r2SCAN+rVV10 gives Ac2NbO4N (#62) an energy of formation of -3.11 eV per atom.
r2SCAN with spin-orbit coupling gives LiSbS2 (#9) a spin splitting at the conduction edge in r2SCAN of 41 meV, a share of the valence edge's spins on one axis in r2SCAN of 81 %, a spin splitting at the valence edge in r2SCAN of 64 meV, a linear coefficient of the valence edge's spin splitting in r2SCAN of 0.66 eV Å and a valley splitting of the valence edge in r2SCAN of 0.000 meV.
r²SCAN predicts that KHfF5 (#15) has a volume of 16.3 Å³ per atom.
r²SCAN predicts that GaAl (#164) has a density of 4.75 g/cm³ and a states at Fermi level of 0.342 per eV per atom.